Calculated properties

Within DFT (r2SCAN), ScIn2AlO6 (space group R3) (at 600 K) is found to have a phononic part of the thermal conductivity of 5.0 W/(m K), a monoisotopic lattice thermal conductivity of 5.0 W/(m K), a lattice contribution to the thermal conductivity with 100 nm grains of 3.5 W/(m K), a lattice component of thermal diffusivity of 1.5 mm²/s, a CV of 3.41 MJ/(m³ K) and a heat-capacity-weighted phonon–phonon linewidth in per cent of frequency of 3.9.
Within HSE06+SOC, p-type transport in KYHP3O10 (space group P-1) (remark: The holes are so heavy that they may hop rather than move in bands, which the calculation assumes) is found to have a 300 K Seebeck coefficient when doped to 1e+18 carriers per cubic centimeter of 685 μV K⁻¹, a 300 K Seebeck coefficient when doped to 1e+19 carriers per cubic centimeter of 487 μV K⁻¹, a 300 K Seebeck coefficient when doped to 1e+20 carriers per cubic centimeter of 290 μV K⁻¹ and a 300 K Seebeck coefficient when doped to 1e+21 carriers per cubic centimeter of 103 μV K⁻¹.
Within hybrid DFT (HSE06), Sr2MgPtO6 (space group R-3) is found to have an electronic dielectric constant of 11.0, a n of 3.32, a birefringence Δn of 0.290, a sub-gap reflectivity R of 0.289 and an electronic polarizability αe of 22.6 Å³ per formula unit.
Within HSE06+SOC, CB electrons in AgPdO2 (space group P2/m) is found to have a 300 K Seebeck coefficient when doped to 1e+18 carriers per cubic centimeter of -547 μV K⁻¹, a 300 K Seebeck coefficient when doped to 1e+19 carriers per cubic centimeter of -350 μV K⁻¹, a 300 K Seebeck coefficient when doped to 1e+20 carriers per cubic centimeter of -160 μV K⁻¹ and a 300 K Seebeck coefficient when doped to 1e+21 carriers per cubic centimeter of -41 μV K⁻¹.